DFT results

Crystal; Symmetry; Method; Result
Y2ThGeSi4; Amm2; HSE06 hybrid DFT; total magnetic moment per atom 0.0 μ_B/atom
Sc₄CoSb₄; P4̄3m, cubic; r2SCAN meta-GGA; "density 5.66 g/cm^3; atomization energy per atom 4.37 eV/atom; DOS at the Fermi level 0.36 per eV per atom"